First-principles data

We ran HSE06 ΔSCF on r2SCAN+rVV10 geometries on a surface In atom (bonded to 5 O, and to I of the adsorbate; 1.0 Å below the adsorbate-free surface's top heavy atom) beside reacted SiH2I2 (split into H2ISi (on O) and I (on In)) on bare bixbyite In2O3(111) (coverage 0.56 per nm²) (remark: its lab check passed, but had no case like this; its calibration, in a metal, may not carry over; other products may be lower) and found that its EB(In 3d5/2) (adsorbate-free surface E_vac = 0, calibrated to one experimental line) is 449.54 eV.